bare Ru(0001) slab, surface Ru atom (bonded to 9 Ru, and to C and Mo of the adsorbate; level with the adsorbate-free surface's top heavy atom) beside intact adsorbed Mo(C6H6)2, coverage 0.99 × 10¹⁴ cm⁻² | r2SCAN on r2SCAN+rVV10 geometries (remark: partly dissociated, with a bond stretched by over 18%; at best metastable, as a reacted form is lower) | Bader charge of Ru (ground state): 0.01 e | Bader charge of Ru (with the core hole, counting its charge): -0.26 e